First-principles data

Zn3ScB in Pm-3m, No. 221 was studied in r²SCAN (remark: doubtful), where its volume equals 14.6 Å³/atom.
ordered W0.5Mo0.5S2 in P-6m2, No. 187 (+1% [11-20] uniaxial strain) was studied in rev-vdW-DF2, where its energy relative to the unstrained cell equals 1.096 meV/atom and its uniaxial stress, positive in tension equals 2.090 GPa.
Measurements on unstrained InN (P63mc) find a band gap of 0.68 eV (300 K, direct). wurtzite InN in P63mc (-0.75% uniaxial strain along [1-100]) was studied in r²SCAN (remark: doubtful: the gap is so narrow that the bands may be crossed or inverted), where its calculated band gap equals 0.05 eV.
Sc3InN4 in Cmmm was studied in r²SCAN, where its mean electron mass equals 0.34 m_e.
Ag2GeO3 in Cmc21 was studied in MACE-MPA-0 (machine-learned potential), where its volume equals 15.0 Å³/atom.
marcasite-type RuSb2 in Pnnm (+2% biaxial strain in the (001) plane) was studied in r²SCAN (remark: without LO-TO splitting), where its top optical phonon equals 224 cm-1.
Within optB88-vdW, Al2InBP4 in P3m1, No. 156 is found to have a volume of 20.0 Å³/atom.
Within PET-MAD-S 1.6 (machine-learned potential), SnMgN2 in R3m, No. 160 (lattice parameters set to MgGeN2 values) (remark: without LO-TO splitting) is found to have a top optical phonon of 806 cm-1.
Within EAM (force field), 4H-Ag in P6_3/mmc, No. 194 (initially P63/mmc) is found to have an energy relative to the R-3m structure of -0.06 meV/atom.
Pb2SbPO6 in Pmm2, No. 25 was studied in MACE-MPA-0 (machine-learned potential), where its lowest optical phonon at the zone centre (negative if imaginary) equals -534.5 cm⁻¹.
Within MACE-MPA-0 (machine-learned potential), NbGaPb2O6 in P4/mmm, No. 123 (ε_biax = +0.5% in the (100) plane) is found to have an energy relative to the unstrained cell of 0.580 meV/atom and a mean in-plane stress, positive in tension of 1.393 GPa.
Within LAK, Ga5InN6 in P3m1, No. 156 (ε_biax = +1.5% in the (0001) plane) is found to have a calculated band gap of 1.51 eV.
Within PBE, ordered Si0.5Sn0.5 in P-3m1, No. 164 is found to have a lowest optical phonon at the zone centre (negative if imaginary) of 51.36 cm⁻¹.
geikielite (TiMgO3) was studied in PBE, where its shear modulus (Hill average) equals 83.93 GPa, its Young's modulus (Hill average) equals 214.4 GPa, its elastic constant C11 equals 311.5 GPa, its elastic constant C12 equals 131.2 GPa and its elastic constant C13 equals 80.23 GPa.
AlBN2 in Imm2, No. 44 (+1.6% [010] uniaxial strain) was studied in HSE06, where its calculated band gap equals 3.57 eV.
Within MACE-MPA-0 (machine-learned potential), hexagonal WC in P-6m2 (remark: without LO-TO splitting) is found to have a top optical phonon of 614 cm-1.
Within PBE+D3(BJ), ordered BiSbS1.5Te1.5 in Cm, No. 8 (ε_biax = -2% in the (010) plane) is found to have a volume of 27.8 Å³/atom.
Within rSCAN, 3C-SiC in F-43m (-1% biaxial strain in the (111) plane) is found to have an energy relative to the unstrained cell of 4.528 meV/atom and a mean in-plane stress, positive in tension of -6.481 GPa.
Within SevenNet-0 (machine-learned potential), Zn3V in Pm-3m, No. 221 (ε_biax = -4.5% in the (001) plane) is found to have an energy relative to the unstrained cell of 25.27 meV/atom and a mean in-plane stress, positive in tension of -7.092 GPa.
Within r²SCAN, V2ZrTaSi4 in Pmm2, No. 25 is found to have an energy of formation of -0.31 eV/atom.
Within PBE, Nd2VCrO6 in P4/mmm is found to have a lattice constant a of 3.871 Å, a lattice constant c of 7.691 Å, a density of 7.024 g/cm³ and a mean distance to the nearest neighbour of 2.081 Å.
Within PBEsol, W7Ru in Im-3m, No. 229 (-0.8% [111] uniaxial strain) is found to have a volume of 15.4 Å³/atom.
ordered Hf0.75Zr0.25O2 in Pmm2, No. 25 was studied in HSE06@PBE, where its calculated band gap equals 6.38 eV.
Al6As5Sb in P3m1, No. 156 (under biaxial strain of +1% in the (0001) plane, other dimensions fixed) was studied in PBE, where its hole mass (harmonic mean over directions) equals 0.266 m_e, its energy relative to the unstrained cell equals 2.303 meV/atom and its mean in-plane stress, positive in tension equals 1.503 GPa.